DFT results

Compound	System	Functional	E_vac − E_CBM [eV]
CuPt-type GaAs₀.₅Sb₀.₅(112̄0) slab	8.3 Å film	DFT (PBEsol)	4.01
argutite (germanium dioxide)	(0 0 1) surface plane, 5.8 Å film	HSE06@PBE	5.30